First-principles data

According to HSE03, monoclinic La3Ru2Ga3 [C2/m, no. 12] has a computed Eg of 0.00 eV. According to PBEsol+DMFT, trigonal MgMoF6 [P-31c, no. 163] has a long-time d-shell moment in the paramagnet (maximum over sites) of 1.869 μ_B and a max. instantaneous d moment of 2.089 μ_B. According to HSE06 hybrid DFT, MnNiSi [P63/mmc] has a DOS within ~0.2 eV of EF of 0.263 states/eV per atom, a spin polarisation near the Fermi level of -33.29 % and a largest local magnetic moment (spin contribution) of 3.812 μ_B. At the SevenNet-0 (machine-learned potential) level, tetragonal AlTi4W5 [P4/mmm, no. 123] (remark: doubtful: it relaxed to a cell whose proportions differ from the given one's by over 8%) shows a ΔHf of -0.20 eV atom⁻¹. At the HSE06 hybrid DFT level, a freestanding sheet of WMo2S6 (under an in-plane biaxial strain of +4.5%) shows a computed Eg of 1.12 eV. At the HSE06 hybrid DFT level, tetragonal Hf5Te4 [I4/m, no. 87] shows a volume per atom of 24.0 A^3/atom. According to CHGNet 0.3.0 (machine-learned potential), tetragonal Hf4CoP [P4/mcc, no. 124] (uniaxial strain ∥ [001]: -0.75%) has a volume per atom of 18.1 A^3/atom. According to SevenNet-l3i5+D3(BJ) (machine-learned potential), monoclinic In4AlPAs4 [Cm, no. 8] has a modulus of rigidity (Hill average) of 25.36 GPa, a Hill-averaged Young's modulus of 66.31 GPa, a Poisson's ratio (Hill) of 0.307, a Vickers hardness (empirical model) of 3.829 GPa, a longitudinal sound speed in the polycrystalline material of 4.237 km/s and a polycrystalline shear wave velocity of 2.234 km/s.